Simulation summary

| Formula | Space group | Case | Method | Remark | Result |
|---|---|---|---|---|---|
| 4H-SiC | - | phosphorus-carbon pair (P_Si–C_Si), on the quasi-cubic site of Si and the quasi-cubic site of Si, net spin 1 μB at charge 0 and 0 μB at charge -1 | DFT-HSE06 | one charge is never the lowest (negative U); such values missed their lab check | PL band width W(0 K) for hole capture by the -1 state 0.61 eV |
| sinoite (Si2N2O) | - | antimony on the silicon site (Sb_Si), net spin 0 μB at charge +1 and 1 μB at charge 0 | DFT-r2SCAN | such values missed their lab check | PL band width W(0 K) for electron capture by the +1 state 0.51 eV; PL band width W(0 K) for hole capture by the 0 state 0.57 eV |
| C | Fd-3m | substitutional silver dopant (Ag_C), net spin 3 μB at charge 0 and 2 μB at charge -1 | DD-r2SCAN | the spin is unsure; such values missed their lab check | PL band width W(0 K) for electron capture by the 0 state 0.15 eV; PL band width W(0 K) for hole capture by the -1 state 0.18 eV |
| hafnon (HfSiO4) | - | manganese on the hafnium site (Mn_Hf), net spin 3 μB at charge 0 and 4 μB at charge -1 | HISS | such values missed their lab check | PL band width W(0 K) for electron capture by the 0 state 0.69 eV |